Computed values

At the r²SCAN level, the scandium selenide ScSe (P-6m2) shows a color coordinate L* of 63, a CIE a* of -2, a b* value of 5 and a C* (CIELAB color) of 5. According to r²SCAN, the scandium niobium boride ScNbB₃ (Cmcm) has a color coordinate L* of 73, a CIE a* of -1, a b* value of 1 and a C* (CIELAB color) of 1. At the r²SCAN level, intermetallic BaRh₂Ga₅ (Immm) shows a color coordinate L* of 80, a CIE a* of -4, a b* value of 8 and a C* (CIELAB color) of 9. According to r²SCAN, intermetallic Hf₃ZrAg₂ (P4mm) has a color coordinate L* of 77, a CIE a* of 2, a b* value of -4 and a C* (CIELAB color) of 5. At the r²SCAN level, intermetallic Mg₃Pt₂Ag (Cmmm) shows a color coordinate L* of 86, a CIE a* of 1, a b* value of 1 and a C* (CIELAB color) of 2. According to r²SCAN, the yttrium zinc aluminum germanide Y₃ZnAl₃Ge₂ (P-62m) has a color coordinate L* of 79, a CIE a* of 1, a b* value of -2 and a C* (CIELAB color) of 2. At the r²SCAN level, intermetallic PdPtAl₂ (Fm-3m) shows a color coordinate L* of 75, a CIE a* of 27, a b* value of 23 and a C* (CIELAB color) of 36. At the r2SCAN+rVV10 level, the praseodymium gold antimonide PrAuSb₂ (P4/nmm) shows a color coordinate L* of 79, a CIE a* of -1, a b* value of -1 and a C* (CIELAB color) of 1. According to r²SCAN, the scandium niobium tin carbide Sc₃NbSn₂C₂ (P3m1) has a color coordinate L* of 77, a CIE a* of 2, a b* value of 3 and a C* (CIELAB color) of 4. At the r²SCAN level, the hafnium bismuth phosphide Hf₂BiP (R3m) shows a color coordinate L* of 77, a CIE a* of -3, a b* value of 3 and a C* (CIELAB color) of 4. At the r²SCAN level, D022 HfGa₃ (I4/mmm) shows a color coordinate L* of 80, a CIE a* of -3, a b* value of -5 and a C* (CIELAB color) of 5. According to r²SCAN, TlPdTeO6 (P-31c) has a color coordinate L* of 50, a CIE a* of 6, a b* value of -9 and a C* (CIELAB color) of 11. According to r²SCAN, the strontium magnesium rhodium germanide Sr₂MgRh₄Ge₃ (P-4m2) has a color coordinate L* of 78, a CIE a* of 4, a b* value of -2 and a C* (CIELAB color) of 5. At the r²SCAN level, Cr₃Fe₃GeAs₂ (P-62m) shows a color coordinate L* of 73, a CIE a* of 0.00, a b* value of 1 and a C* (CIELAB color) of 1. According to r²SCAN, the strontium palladium platinum germanide SrPdPt₂Ge₂ (P-3m1) has a color coordinate L* of 81, a CIE a* of -3, a b* value of 11 and a C* (CIELAB color) of 11. According to r²SCAN, intermetallic ScHfCo₂ (P4/mmm) has a color coordinate L* of 73, a CIE a* of -2, a b* value of -4 and a C* (CIELAB color) of 5. According to r²SCAN, intermetallic CePt₄In (F-43m) has a color coordinate L* of 79, a CIE a* of 1, a b* value of -2 and a C* (CIELAB color) of 2. At the r²SCAN level, intermetallic Y₄Mg₃Ir₂ (P2/m) shows a color coordinate L* of 80, a CIE a* of -1, a b* value of 4 and a C* (CIELAB color) of 4. According to r²SCAN, YRh₆Ge₃Si (P-6m2) has a color coordinate L* of 76, a CIE a* of 4, a b* value of -1 and a C* (CIELAB color) of 4. At the r²SCAN level, the hafnium zirconium nitride HfZr₂N (Cmc2₁) shows a color coordinate L* of 79, a CIE a* of -2, a b* value of 4 and a C* (CIELAB color) of 5. According to r²SCAN, the yttrium silicide Y₈Si₁₁ (Imm2) has a color coordinate L* of 78, a CIE a* of 0.00, a b* value of 8 and a C* (CIELAB color) of 8. According to r²SCAN, intermetallic LaScAu₄Al₂ (R-3m) has a color coordinate L* of 80, a CIE a* of 5, a b* value of 8 and a C* (CIELAB color) of 10. According to r²SCAN, intermetallic Y₄ScZn₅ (P4/mmm) has a color coordinate L* of 75, a CIE a* of 0.00, a b* value of 0.00 and a C* (CIELAB color) of 0.00. At the r²SCAN level, intermetallic Zr₂Ni₉Sn (P4/mmm) shows a color coordinate L* of 83, a CIE a* of 3, a b* value of 6 and a C* (CIELAB color) of 7.